## Cu₃RbSSe in P3m1, in the unit cell of CsCu₃SSe
PBEsol results
static relative permittivity: 8.4

## NaSr2RbCl6 in R3
r2SCAN results
static relative permittivity: 5.8

## ZnSnTeO6 in P312
r2SCAN results
static relative permittivity: 13.6

## Tl₄Rb₃KS₄ in P3m1
r2SCAN results
static relative permittivity: 9.6

## B2NP in Pmc21
PBEsol results
remark: doubtful
static relative permittivity: 10.9

## Mg₂RbCsP₂ in P4mm
PBEsol results
static relative permittivity: 11.5

## TeO₃ in R-3c, (10-10) plane strained biaxially by +1.6%
PBEsol results
remark: doubtful
static relative permittivity: 15.3

## SnO₂ in Pbca
PBEsol results
remark: doubtful
static relative permittivity: 11.3
measured: SnO2 (P42/mnm): static permittivity 9 (ceramic)